DFT results

With DFT-HSE06, we obtain for ordered Hf0.5Zr0.5V5 (#12) (remark: doubtful: it includes the strain energy of another functional's geometry) a formation energy from the elements of 0.16 eV per atom.

Calculations on SrSn2 (#164) with DFT (LDA) yield a formation energy from the elements of -0.59 eV per atom.

With rVV10, we obtain for MnC2N2S2 (#2) a formation energy from the elements of -0.04 eV per atom.

With DFT (LDA), we obtain for Ti3Co4Zn (#166) (remark: doubtful: it includes the strain energy of another functional's geometry) a formation energy from the elements of -0.43 eV per atom.

With PET-OMat-S (machine-learned potential), we obtain for BeHg3Se2Te2 (#35) a formation energy from the elements of -0.24 eV per atom.

Calculations on TaMoW6 (#123) with DFT-PBEsol yield a formation energy from the elements of -0.06 eV per atom.

With DFT (LDA), we obtain for HfRuIrIn (#216) a formation energy from the elements of -0.61 eV per atom.

With optB88-vdW, we obtain for Pb2ScNbO6 (#123) (remark: doubtful: it includes the strain energy of another functional's geometry) a formation energy from the elements of -2.53 eV per atom.

Calculations on ErAu5 (#216) with MS1 yield a formation energy from the elements of -0.58 eV per atom.

Calculations on TiSn2S5Se (P3m1) with DFT (LDA) yield a formation energy from the elements of -0.83 eV per atom.

With PET-OMat-S (machine-learned potential), we obtain for Ti2AuZn (#139) a formation energy from the elements of -0.31 eV per atom.

With DFT-PBEsol, we obtain for In3NPAs (P3m1) a formation energy from the elements of 0.05 eV per atom.